DFT results

Formula & Symmetry & Case & Method & Remark & Density of states within about 0.4 eV of the Fermi level [states/eV per atom] \\
\hline
V & Im-3m & Na substituting for V, 1 in 32 & HSE12s & - & 1.199 \\
B2 VRu & Pm-3m & - & HSEsol & doubtful: a missing or small moment may come from starting with too little spin, or none & 1.135 \\
Nb2WCN2 & P-6m2 & - & optB88-vdW & - & 0.255 \\
Ni2Se3 & R-3c & neutral Se interstitial, 30-atom simulation cell & vdW-DF-cx & - & 0.637 \\